Calculated properties

crystal, symmetry, method, remark, ΔE_mix vs. Immm Sn3SeTe2 and Immm Sn3SeS2 [meV/atom]
Sn3SeTeS, "C2, no. 5", PBEsol, doubtful: the cell and its end members may not have kept one structure, 21.64